InSe2 (space group C2/m) by ensemble Monte Carlo (on r2SCAN's valleys corrected by HSE06) (remark: with imaginary phonons left out) -> (v_peak − v_d(2E_peak))/v_peak for electrons 29 %, peak electron drift velocity 1.00 10⁷ cm/s, applied field needed to bring electrons to 90% of their highest drift velocity 16 kV/cm, electron mobility parallel to the electric field (Monte Carlo) 650 cm²/Vs, electric field at peak electron drift velocity 21 kV/cm, average electron energy at 20 kV/cm 0.127 eV
SrIn2P2 (space group P63/mmc) by ensemble Monte Carlo (on r2SCAN's valleys corrected by HSE06) -> (v_peak − v_d(2E_peak))/v_peak for electrons 37 %, peak electron drift velocity 1.18 10⁷ cm/s, applied field needed to bring electrons to 90% of their highest drift velocity 10 kV/cm, electron mobility parallel to the electric field (Monte Carlo) 1500 cm²/Vs, electric field at peak electron drift velocity 14 kV/cm, average electron energy at 100 kV/cm 0.366 eV
Mg3InP3 (space group R3m) by ensemble Monte Carlo (on r2SCAN's valleys corrected by HSE06) -> (v_peak − v_d(2E_peak))/v_peak for electrons 25 %, peak electron drift velocity 1.46 10⁷ cm/s, applied field needed to bring electrons to 90% of their highest drift velocity 21 kV/cm, electron mobility parallel to the electric field (Monte Carlo) 870 cm²/Vs, electric field at peak electron drift velocity 30 kV/cm, average electron energy at 100 kV/cm 0.337 eV
Bi2O2ICl (space group P4mm) by ensemble Monte Carlo (on r2SCAN's valleys corrected by HSE06) -> (v_peak − v_d(2E_peak))/v_peak for electrons 36 %, peak electron drift velocity 1.15 10⁷ cm/s, applied field needed to bring electrons to 90% of their highest drift velocity 200 kV/cm, electron mobility parallel to the electric field (Monte Carlo) 66 cm²/Vs, electric field at peak electron drift velocity 260 kV/cm, average electron energy at 300 kV/cm 0.346 eV
ordered BeSe0.5S0.5 (space group P-4m2) by ensemble Monte Carlo (on r2SCAN's valleys corrected by HSE06) -> (v_peak − v_d(2E_peak))/v_peak for electrons 11 %, peak electron drift velocity 2.09 10⁷ cm/s, applied field needed to bring electrons to 90% of their highest drift velocity 99 kV/cm, electron mobility parallel to the electric field (Monte Carlo) 1000 cm²/Vs, average electron energy at 100 kV/cm 0.103 eV, average electron velocity over the first 50 nm at 100 kV/cm 1.78 10⁷ cm/s
Al2S3 (space group R-3c) by ensemble Monte Carlo (on r2SCAN's valleys corrected by HSE06) (remark: with couplings borrowed from higher states) -> (v_peak − v_d(2E_peak))/v_peak for electrons 23 %, peak electron drift velocity 1.36 10⁷ cm/s, applied field needed to bring electrons to 90% of their highest drift velocity 170 kV/cm, electron mobility parallel to the electric field (Monte Carlo) 170 cm²/Vs, electric field at peak electron drift velocity 250 kV/cm, average electron energy at 100 kV/cm 0.058 eV
wurtzite InP (space group P63mc) by ensemble Monte Carlo (on r2SCAN's valleys corrected by HSE06) -> (v_peak − v_d(2E_peak))/v_peak for electrons 37 %, peak electron drift velocity 2.38 10⁷ cm/s, applied field needed to bring electrons to 90% of their highest drift velocity 8.5 kV/cm, electron mobility parallel to the electric field (Monte Carlo) 4300 cm²/Vs, electric field at peak electron drift velocity 12 kV/cm, average electron energy at 100 kV/cm 0.751 eV
chalcopyrite In0.5Ga0.5P by ensemble Monte Carlo (on r2SCAN's valleys corrected by HSE06) -> (v_peak − v_d(2E_peak))/v_peak for electrons 30 %, peak electron drift velocity 1.83 10⁷ cm/s, average electron velocity over the first 50 nm at 20 kV/cm 1.85 10⁷ cm/s, electron drift velocity at 20 kV/cm 1.36 10⁷ cm/s
AgMgBe2AlTe5 (space group P1) by ensemble Monte Carlo (on r2SCAN's valleys corrected by HSE06) -> (v_peak − v_d(2E_peak))/v_peak for electrons 14 %, peak electron drift velocity 0.81 10⁷ cm/s, applied field needed to bring electrons to 90% of their highest drift velocity 43 kV/cm, electron mobility parallel to the electric field (Monte Carlo) 290 cm²/Vs, average electron energy at 100 kV/cm 0.147 eV, average electron velocity over the first 50 nm at 100 kV/cm 0.85 10⁷ cm/s